At the DFT-r2SCAN level, the intermetallic Sc₂Ni₂Zn(310) surface (P4/m) (spin-restricted) shows a work function of 3.55 eV. According to DFT-r2SCAN, the NaCl-type terbium monosulfide(100) surface has a work function of 2.28 eV. At the DFT-r2SCAN level, the intermetallic Sc₂CuGa₃(110) surface (Pmm2) shows a work function of 3.83 eV. According to DFT-r2SCAN, the (-211) surface of Fe₁₃Si₂ (iron silicide) (P-1) has a work function of 4.72 eV. At the DFT-r2SCAN level, the intermetallic NdZnGa₃(100) surface (I-4m2) shows a work function of 4.10 eV. At the DFT-r2SCAN level, the A15 Mo₃Os(310) surface (Pm-3n) shows a work function of 4.43 eV. According to DFT-r2SCAN, the C1 Hf3 Si1(010) surface (Cmcm) has a work function of 4.82 eV. According to DFT-r2SCAN, the intermetallic BaLaBi(001) surface (I4/mmm) has a work function of 1.78 eV. According to DFT-r2SCAN, the (010) surface of Y3CTe (Cmcm) has a work function of 3.62 eV. According to DFT-r2SCAN, the intermetallic Ca₂LaRh(041) surface (Cmcm) has a work function of 2.72 eV. According to DFT-r2SCAN, the (013) surface of Ni7Zn2Ga3 (Fmmm) (no spin) has a work function of 4.88 eV. According to DFT-r2SCAN, the intermetallic CrAl₃(110) surface (I4/mmm) has a work function of 4.36 eV. According to DFT-r2SCAN, the (102) surface of Pr₃Mo₂N₆ (praseodymium molybdenum nitride) (I4/mmm) has a work function of 3.01 eV. According to DFT-r2SCAN, the intermetallic Hf₃Sn(221) surface (Cmcm) has a work function of 4.09 eV. According to DFT-r2SCAN, the intermetallic Ba₃Ir(031) surface (Pnma) has a work function of 2.38 eV. At the DFT-r2SCAN level, the (131) surface of Y₃GaS₂ (yttrium gallium sulfide) (C2/m) shows a work function of 3.33 eV. According to DFT-r2SCAN, the intermetallic Li₃Ni₂Al₃(10-10) surface (P-62m) has a work function of 3.31 eV. According to DFT-r2SCAN, the (151) surface of TiAlGe (titanium aluminum germanide) (Cmcm) has a work function of 3.99 eV. At the DFT-r2SCAN level, the intermetallic Nb₂Fe₃Al(11-22) surface (P6₃/mmc) shows a work function of 4.14 eV. At the DFT-r2SCAN level, the (110) surface of Hf2NbIn (Cmcm) shows a work function of 4.06 eV. At the DFT-r2SCAN level, the (001) surface of ScNbGe (P4/nmm) shows a work function of 2.56 eV. At the DFT-r2SCAN level, the intermetallic Hf₄MoIr₃(104) surface (I4/mmm) shows a work function of 3.77 eV. At the r2SCAN+rVV10 level, the (116) surface of YPt₇Si₂ (yttrium platinum silicide) (I4/mmm) shows a work function of 5.01 eV. According to r2SCAN+rVV10, the (310) surface of ZrZn (Pm-3m) has a work function of 3.88 eV.